Computed values

Compound & Space group & System & Theory & Result \\
\hline
Ba2HfSnO6 & Fm-3m, #225 & - & a calculation of effective masses (r²SCAN on HSE06's structure, without spin-orbit coupling) & splitting between the spin-up and spin-down conduction band minima 0.00 eV; splitting between the lowest and next conduction bands at the conduction band minimum 0.51 eV; closest approach in energy of the top valence band to the next lower band around the VBM 0.00 eV; effective hole mass mh* along the direction of smallest mass 2.02 m_e; mh* along the heaviest direction 2.02 m_e; depth of the highest opposite-spin valence state below the valence band maximum 0.00 eV \\
LiScS2 & R-3m & - & r2SCAN meta-GGA & net spin moment 0.00 μB/atom \\
Li3Mg2NbO6 & Fddd, #70 & neutral vacancy on the Nb sublattice & r2SCAN meta-GGA & total magnetic moment change ΔM upon vacancy formation 1 μB \\
vanadium disulfide & I-4m2, #119 & - & r2SCAN meta-GGA & enthalpy of formation -0.99 eV atom⁻¹ \\
Al2Ge3Se2 & R-3m, #166 & - & r²SCAN+rVV10 & ρ 4.25 g/cc; decomposition energy ΔEd (compound minus competing phases) 15 meV atom⁻¹; E_coh per atom 4.07 eV atom⁻¹ \\
BaSc3O5 & Cmcm & (110) surface & r2SCAN meta-GGA & workfunction 2.49 eV \\
MnNi2Sn2 & P-3m1, #164 & - & r2SCAN meta-GGA & volume per atom 16.6 A^3/atom \\
Y4NiAu3Pb4 & P-43m, #215 & - & r2SCAN meta-GGA & enthalpy of formation -0.75 eV atom⁻¹ \\
Sr5Cu12ZrSi6Se24 & C2, #5 & - & r²SCANh & ρ 5.02 g/cc; decomposition energy ΔEd (compound minus competing phases) 100 meV atom⁻¹ \\
(10-10) WMoC2 surface & P-6m2, #187 & slab: large & r2SCAN meta-GGA & ΔE_H2O* (r2SCAN) -1.16 eV; ΔE_NH3* (r2SCAN) -1.31 eV; r²SCAN relative adsorption energy ΔΔE_ads(H2O − NH3) 0.15 eV \\
(0 0 1) Mg11BeSnSi11As24 surface & P1, #1 & - & r2SCAN meta-GGA & E_surf 0.81 J/m^2 \\
NaCuReCl6 & P2_1, #4 & - & r²SCAN+rVV10 & ρ 3.91 g/cc; decomposition energy ΔEd (compound minus competing phases) 35 meV atom⁻¹; E_coh per atom 3.47 eV atom⁻¹ \\